Simulation summary

* ordered W0.4Mo0.6N in P-6m2, uniaxial strain ε = +1.6% along [0001]: PBE (remark: doubtful) total DOS at the Fermi energy 0.608 states/eV per atom, E_strain 4.196 meV atom⁻¹